Calculated properties

compound  system  method  remark  quadrupole coupling C_Q of ⁶⁷Zn [MHz]
amorphous InGaZnO4  Zn atom (bonded to 4 O at 1.91 to 2.18 Å), defect-free, quenched sample 5  LAK on r2SCAN geometries  such values missed their lab check; a learned potential made the glass  43.5